{"formula": "clean (2 × 1) Si(001) surface", "case": "band of the Si-H stretch of SiH bonded to three Si (one mode per cell) at the reacting site after the step SbH3(g) → SbH2* + H* (at the two atoms of one dimer (bare Si and bare Si)), 2.4 nm² cell", "xc": "rev-vdW-DF2", "remark": "the product may have lower forms", "average length of the bonds undergoing the stretching vibration [angstrom]": 1.505}
{"formula": "β-Si3N4(0001) with 6.0 Si-H and 6.0 NH per nm²", "case": "band of the Si-H stretch of SiH bonded to three N (9 modes per cell), 1.5 nm² cell", "xc": "r²SCAN+rVV10", "average length of the bonds undergoing the stretching vibration [angstrom]": 1.479, "Cartesian IFC between the bonded atoms in the bond direction [eV/Å²]": 16.2}
{"formula": "α-cristobalite SiO₂(101) surface with 4.9 single silanol groups per nm²", "case": "band of the O-H stretch of hydrogen-bonded OH bonded to Hf and Si (one mode per cell) at the reacting site before the step O-HfCl3* + N2H4 → O-HfCl2(NHNH2)* + HCl (earlier: HfCl4 binds at O-H and loses Cl as HCl), 1.6 nm² cell", "xc": "rev-vdW-DF2", "average length of the bonds undergoing the stretching vibration [angstrom]": 0.990}